crystal, space group, system, functional, remark, result
"monolayer SnSiSeTe in the SnS structure (Si, Te above, Sn, Se below)", -, relaxed from a polar start, PBEsol with spin-orbit coupling, not checked against measurements; another form is lower than the polar one, "valence band top relative to E_vac above the layer, at k = 0.80 kX on Γ–X -4.088 eV; conduction band minimum relative to the vacuum above (at 0.11 of the way from Y to S) -3.854 eV"
gaseous GaMe2(thf), -, name: dimethyl(tetrahydrofuran)gallium, ωB97M-V//ωB97X-D3(BJ), not checked against measurements, adiabatic electron affinity (AEA) with the anion as a loose complex of fragments 0.79 eV
palladium replacing one molybdenum atom 1.7 Å beneath the silicon-terminated (10-11) face of hexagonal MoSi₂, -, -, BEEF-vdW on rescaled rev-vdW-DF2 geometries, the same calculation in rev-vdW-DF2 missed its lab check on pure metals, Pd-for-Mo substitution energy vs. solid palladium and molybdenum 0.79 eV; segregation energy relative to the equivalent site 4.6 Å below the surface (negative if this site is favored) -0.73 eV
ZrB2, P6/mmm, "dissolved Si, rich limits set by the pure elements or spontaneous vacancies, ignoring other compounds", PBEsol on r2SCAN geometries, not checked against measurements; may not be converged with the cell's size; this route is in doubt, "equilibrium activation energy for diffusion by the interstitial mechanism, relative to its most stable site (Zr-rich limit) 11.12 eV; equilibrium activation energy for diffusion by the interstitial mechanism, relative to its most stable site (B-rich limit) 9.50 eV"
α-cristobalite SiO₂(101) surface with 4.9 single silanol groups per nm², -, "band of the O-H stretch of OH bonded to La and Si (one mode per cell) at the reacting site before the step La-O-H* + HfCl4 → La-O-HfCl3* + HCl (earlier: LaCp3 binds at O-H and loses Cp as CpH, then H2O replaces the grafted group's Cp with OH, releasing CpH (twice)), 1.6 nm² cell", r2SCAN+rVV10, "other bonds also changed, which the equation doesn't show", ⟨d⟩ of the stretching bonds 0.965 Å; bond-projected interatomic force constant in Cartesian coordinates 48.9 eV/Å²
"SiH₂I(ads) on (Ni,Si)-terminated NiSi(111) with Cl preadsorbed at 6.9 nm⁻²", -, 1.16 nm² cell, RPBE//rev-vdW-DF2, the same calculation in rev-vdW-DF2 missed its lab check on clean surfaces, "E_form (ref. SiH₄(g), HI(g), H₂(g)) -0.03 eV; weakening of adsorption relative to the clean surface (positive if weaker) 1.14 eV"
ordered Hf₀.₅Zr₀.₅O₂, Pc, "yttrium–hydrogen complex (Y(Hf)–Hᵢ), an ordered alloy, in its lowest form at each charge", DD-r2SCAN, not checked against measurements, "algebraically smallest eigenvalue of Pij, the elastic dipole tensor, in the -2 charge state with EF at the valence-band edge (positive if the crystal expands) 5.5 eV; middle principal elastic dipole moment at charge -2, Fermi level at VBM (sign convention: positive expands the crystal) 12.3 eV; P1 in the -2 charge state for EF = Ev (elastic dipole principal values ordered P1 ≥ P2 ≥ P3, positive for dilatation of the crystal) 24.3 eV"
"elementary step (CH₃)₃CNH₂* ⟶ CH₃C(CH₂)(CH₃)NH₂* + H* on a Ru(0001) surface precovered with 1,5-cyclooctadiene at 1.3 nm⁻²", -, "1.59 nm² cell, cod: 1,5-cyclooctadiene", r2SCAN+rVV10//rev-vdW-DF2, the same calculation in rev-vdW-DF2 missed its lab check on clean surfaces' barriers, reaction barrier measured from the adsorbed reactant 0.72 eV
amorphous In2O3, -, "In atom (neighbours O at 2.05, 2.06, 2.19 and 2.48 Å; H at 1.82 Å; nearest metal In at 3.14 Å; 1.82 Å from the defect) at an O vacancy holding two H (charge +2; as one H on metal and a hydroxyl; the missing O was bonded to 4 In; nearest metals In at 2.0 Å, In at 2.3 Å, In at 2.4 Å, In at 2.9 Å and In at 4.0 Å)", HSE06 on r2SCAN geometries, "such values missed their lab check, which had only other elements; a learned potential made the glass", C_Q(¹¹⁵In) -299 MHz; asymmetry ηQ of the quadrupole coupling tensor 0.47
monoclinic zirconium oxide, -, "carbon–germanium complex (C(O)–Ge(Zr)), charge -1, spin 1/2, on the O site with 4 Zr at a mean 2.21 Å, about C1 symmetry, nucleus: C with 1 Ge at 1.91 Å and 3 Zr at 2.32 to 2.50 Å, part of the defect and with the most spin", DFT-HSE06, this charge is never the stable one, ¹³C Fermi contact term a 46.5 MHz; b(¹³C) (where A∥ = a + 2b) 61.5 MHz; Voronoi spin population of the atom 0.733 electrons; s-orbital spin population in the atom's PAW sphere 0.019 electrons; atomic p spin population ρp (PAW sphere) 0.353 electrons
"Y₂O₃(111) (bixbyite, hydroxylated, 3.1 bridging OH per nm²)", -, "reaction OH* + N2H4 → NHNH2* + H2O (surface group's replacement), 1.94 nm² cell", r2SCAN+rVV10, -, zero-point vibrational energy (ZPVE) correction to the adsorption energy prior to reaction 0.02 eV; vibrational zero-point energy of the separated products relative to the separated reactants -0.12 eV
amorphous In-Zn mixed oxide with a molar In-to-Zn ratio of 5:1, -, "O atom (bonded to 1 In and 3 Zn; 2.80 Å from the defect) at interstitial H (charge -1; as H on metal; nearest metals Zn at 1.8 Å, In at 2.0 Å, In at 3.3 Å, In at 3.3 Å and In at 3.4 Å)", DFT-r2SCAN, such values missed their lab check; a learned potential made the glass; usually not the lowest form at this charge, ¹⁷O quadrupolar coupling constant C_Q -1.38 MHz; asymmetry ηQ of the quadrupole coupling tensor 0.68